crystal & symmetry & case & functional & result & measured \\
\hline
Ga2AlAs3 & I-4m2 & +1% biaxial strain in the (001) plane & DD-RSH-CAM & calculated minimum direct band gap 1.525 eV & - \\
AgKSe & P4/nmm & - & DD-r²SCANH & calculated minimum direct band gap 1.900 eV & - \\
MgO₂Sn & I4mm & (100)-plane biaxial strain: +0.5% & B3LYP & calculated minimum direct band gap 3.568 eV & - \\
magnesium orthogermanate & Fd3̄m & -3% axial strain in the [001] direction & GLLB-SC & calculated minimum direct band gap 6.303 eV & Mg2GeO4 (spinel, Fd-3m): optical gap = 5.1 eV (film, spectroscopic ellipsometry) \\
Y2ScInN4 & I4/mmm & at 6 GPa & DD-RSH-CAM & calculated minimum direct band gap 1.713 eV & - \\
Al₂NP & Pmc2₁ & -4.5% axial strain in the [010] direction & DFT-PBEsol & calculated minimum direct band gap 0.894 eV & - \\
potassium azide & P4/mmm & - & DD-RSH-CAM & calculated minimum direct band gap 7.298 eV & - \\
H₂KP & Imm2 & - & DD-RSH-CAM & calculated minimum direct band gap 4.119 eV & - \\
IrRbS₂ & R3̄m & - & DFT-r2SCAN & calculated minimum direct band gap 1.662 eV & - \\
Ga2AlP2Sb & I-4m2 & at 3 GPa & HSEsol & calculated minimum direct band gap 1.275 eV & - \\
Al₃Ga₂In₂P₇ & R3m & - & PBE0-1/3+SOC & calculated minimum direct band gap 3.104 eV & - \\
AgGeInSe₄ & I4̄ & +1.5% [001] uniaxial strain, lateral dimensions fixed & AM05 & calculated minimum direct band gap 0.837 eV & - \\
SrCaO2 & P4/mmm & - & DFT-HSE06 & calculated minimum direct band gap 4.937 eV & - \\
hexagonal lanthana & - & (101̄0)-plane biaxial strain: +1.6% & mTASK & calculated minimum direct band gap 5.870 eV & La2O3 (C-form, Ia-3): optical gap = 5.6 eV (film, onset of strong absorption, UV absorption edge) \\
MgPb₂SnTe₄ & R3m & (112̄0)-plane biaxial strain: -1% & DFT-HSE06 & calculated minimum direct band gap 0.896 eV; E_strain 1.598 meV per atom; ⟨σ∥⟩ (tension positive) -0.821 GPa & - \\
AsB₂P & P4̄m2 & (100)-plane biaxial strain: +1.5% & optB86b-vdW & calculated minimum direct band gap 1.228 eV & - \\